Calculations on Mo2CoNiP2 (P-62m) with PBE (remark: doubtful: the average over energy may be far from the value at the Fermi level itself, and can even change the other way) yield a density of states within about 0.4 eV of the Fermi energy of 0.636 states/eV per atom.

With PBE, we obtain for HfTa2C3 (C2/m) (-3% uniaxial strain along [010]) a density of states within about 0.4 eV of the Fermi energy of 0.272 states/eV per atom, a ΔE vs. the undeformed cell of 16.81 meV per atom and a uniaxial stress (tension positive) of -15.69 GPa.

Calculations on IrNi7Ge2Si6 (Pm) (+3% biaxial strain in the (001) plane, other dimensions held) with r2SCAN+rVV10 yield a density of states within about 0.4 eV of the Fermi energy of 0.297 states/eV per atom.

With SCAN, we obtain for intermetallic Au2CuSn3 (#12) (-3.6% equibiaxial strain in (100)) a density of states within about 0.4 eV of the Fermi energy of 0.343 states/eV per atom.

With PBE, we obtain for ZrNb5N6 (zirconium niobium nitride) (#65) (under an applied pressure of 9 GPa) a density of states within about 0.4 eV of the Fermi energy of 0.445 states/eV per atom.

With PBEsol, we obtain for Hg2Sb2Te5 (#156) (P3m1 site ordering, fraction of unlike pairs = 29%) a density of states within about 0.4 eV of the Fermi energy of 0.426 states/eV per atom and a configurational energy relative to the ordered P-3m1 structure containing 29% unlike pairs of 27.50 meV per atom.

With LDA, we obtain for intermetallic Th2Co17 (#166) a density of states within about 0.4 eV of the Fermi energy of 1.385 states/eV per atom, a near-EF spin polarization of -47.25 % and a largest atomic spin magnetic moment of 1.483 μ_B.

Calculations on HfSiCSn (#156) with PBE yield a density of states within about 0.4 eV of the Fermi energy of 0.546 states/eV per atom.

With PBEsol, we obtain for intermetallic FeMnNi (#42) a density of states within about 0.4 eV of the Fermi energy of 1.365 states/eV per atom and a largest atomic spin magnetic moment of 2.043 μ_B.

Calculations on Cu4Mn4PAs3 (#38) with PBEsol (remark: not the ground state) yield a density of states within about 0.4 eV of the Fermi energy of 0.665 states/eV per atom, a near-EF spin polarization of -12.10 % and a largest atomic spin magnetic moment of 2.756 μ_B.

With r2SCAN, we obtain for Nb2S5 (niobium sulfide) (#55) (under an applied pressure of 7.5 GPa) a density of states within about 0.4 eV of the Fermi energy of 0.367 states/eV per atom.

Calculations on Ti6Co3Al7 (Pmm2) (at 15 GPa) with PBEsol yield a density of states within about 0.4 eV of the Fermi energy of 0.842 states/eV per atom and a largest atomic spin magnetic moment of 0.001 μ_B.

Calculations on intermetallic MnRu2NiAl4 (#65) with PBE yield a density of states within about 0.4 eV of the Fermi energy of 0.507 states/eV per atom, a near-EF spin polarization of -42.30 % and a largest atomic spin magnetic moment of 2.059 μ_B.

Calculations on TiMoTe4 (titanium molybdenum telluride) (#164) (-3% equibiaxial strain in (0001)) with rev-vdW-DF2 yield a density of states within about 0.4 eV of the Fermi energy of 0.535 states/eV per atom and a direction-averaged in-plane stress σip (positive for tension) of -3.206 GPa.

Calculations on intermetallic MnPt2Pd9 (#164) with PBEsol (remark: doubtful) yield a density of states within about 0.4 eV of the Fermi energy of 1.250 states/eV per atom and a near-EF spin polarization of 0.62 %.

Calculations on HfNbSn2S8 (hafnium niobium tin sulfide) (#8) (+1% equibiaxial strain in (100)) with vdW-DF-cx yield a density of states within about 0.4 eV of the Fermi energy of 0.232 states/eV per atom.

With PBEsol, we obtain for intermetallic Fe3Co10Pd (#156) a density of states within about 0.4 eV of the Fermi energy of 1.192 states/eV per atom, a near-EF spin polarization of -36.21 % and a largest atomic spin magnetic moment of 2.279 μ_B.

With revTPSS, we obtain for Pd3P (palladium phosphide) (#62) ([010] axis strained uniaxially by +1.6%) a density of states within about 0.4 eV of the Fermi energy of 0.386 states/eV per atom.

Calculations on Nb5V2C3N4 (Imm2) (+1.2% biaxial strain in the (001) plane) with PBEsol yield a density of states within about 0.4 eV of the Fermi energy of 0.556 states/eV per atom, a ΔE vs. the undeformed cell of 5.115 meV per atom and a direction-averaged in-plane stress σip (positive for tension) of 6.993 GPa.

Calculations on RuMnO4 (ruthenium manganese oxide) (#47) (-3% biaxial strain in (001), no Poisson relaxation) with PBEsol yield a density of states within about 0.4 eV of the Fermi energy of 0.527 states/eV per atom, a near-EF spin polarization of 0.57 %, a largest atomic spin magnetic moment of 2.343 μ_B, a ΔE vs. the undeformed cell of 41.35 meV per atom and a direction-averaged in-plane stress σip (positive for tension) of -23.38 GPa.

Calculations on cubic dititanium carbide (+3% equibiaxial strain in (001)) with LDA yield a density of states within about 0.4 eV of the Fermi energy of 0.597 states/eV per atom.

With AM05, we obtain for Nb3AsP2 (#8) (+2.25% equibiaxial strain in (001)) a density of states within about 0.4 eV of the Fermi energy of 0.300 states/eV per atom.

Calculations on TaNbO4 (tantalum niobium oxide) (#14) ([100] axis strained uniaxially by -3%) with PBE yield a density of states within about 0.4 eV of the Fermi energy of 0.429 states/eV per atom.

With PBEsol, we obtain for HfZr2N3 (hafnium zirconium nitride) (#8) a density of states within about 0.4 eV of the Fermi energy of 0.252 states/eV per atom.